{"compound": "SnS2", "system": "freestanding sheet, uniaxial strain of +1% parallel to the shortest primitive vector", "method": "MACE-MPA-0 (machine-learned potential)", "strain-induced change in total energy [meV atom⁻¹]": 0.774, "2D uniaxial stress σ (positive in tension) [N/m]": 0.616}
{"compound": "cubic Mg3CdO4", "space_group": "Pm-3m", "system": "(001) biaxial strain, ε_∥ = +2%, ε_⊥ = 0", "method": "HSE06@PBE", "theoretical band gap [eV]": 2.44}
{"compound": "orthorhombic NbTi3Si2Ge2", "space_group": "Pmmm", "system": "-1.5% [001] uniaxial strain", "method": "DFT-PBE", "lattice constant a [Å]": 3.670, "cell parameter along the b axis [Å]": 4.619, "lattice parameter c [Å]": 7.421, "D_calc [g/cc]": 5.781, "avg. NN distance r_NN [Å]": 2.602, "shortest bond length from Ge to its first coordination sphere [Å]": 2.605}
{"compound": "orthorhombic B3Al2Sb5", "space_group": "Imm2", "method": "r2SCAN+rVV10", "remark": "doubtful: it includes the strain energy of another functional's geometry", "formation energy per atom [eV/atom]": 0.23}
{"compound": "tetragonal TaHfN", "space_group": "P4/nmm", "method": "DFT-PBE", "average DOS within approximately ±0.2 eV of the Fermi level [states/eV per atom]": 0.473}
{"compound": "monoclinic Al6Se7", "space_group": "P21/m", "method": "PET-OMat-S (machine-learned potential)", "remark": "without LO-TO splitting", "highest-frequency Γ mode without LO–TO splitting [1/cm]": 414}
{"compound": "InGa2AlO6", "space_group": "Cm", "system": "+1% biaxial strain in the (010) plane", "method": "DFT-PBE", "theoretical band gap [eV]": 2.01}
{"compound": "tetragonal NbWAl6", "space_group": "P4/mmm", "system": "P = 16 GPa", "method": "DFT-r2SCAN", "remark": "without LO-TO splitting", "highest-frequency Γ mode without LO–TO splitting [1/cm]": 436}
{"compound": "trigonal W2Se3Te", "space_group": "P3m1", "system": "P3m1 ordering, 24% unlike pairs", "method": "rev-vdW-DF2", "relative energy vs. the P3m1 ordering with 6% heteroatomic pairs [meV atom⁻¹]": -0.008}
{"compound": "InGaScAlO6", "space_group": "R3", "system": "+1% uniaxial strain along [0001], other dimensions held", "method": "DFT-PBEsol", "remark": "doubtful", "reciprocal of the direction-averaged inverse hole effective mass [m_0]": 2.518}
{"compound": "trigonal ScInAlN3", "space_group": "P3m1", "system": "P3m1 ordering, 25% unlike pairs", "method": "PET-OMAD-S (machine-learned potential)", "formation energy per atom [eV/atom]": -1.01}
{"compound": "monoclinic Mg2HgIn2Ga", "space_group": "Pm", "method": "MACE-MPA-0 (machine-learned potential)", "atomic volume [Å³ per atom]": 23.0}
{"compound": "trigonal TaNbC", "space_group": "P3m1", "system": "+2% [1-100] uniaxial strain", "method": "PET-OMAD-S (machine-learned potential)", "strain-induced change in total energy [meV atom⁻¹]": 4.771, "tension-positive uniaxial stress [GPa]": 5.421}
{"compound": "rhombohedral SnSi4C5", "space_group": "R3m", "method": "HSE06+D3(BJ)", "theoretical lowest direct bandgap [eV]": 3.584}
{"compound": "GeS", "system": "sheet", "method": "PBE0@PBE", "theoretical band gap [eV]": 3.10}
{"compound": "trigonal ZrSn3Te8", "space_group": "P-3m1", "method": "rVV10", "formation energy per atom [eV/atom]": -0.27}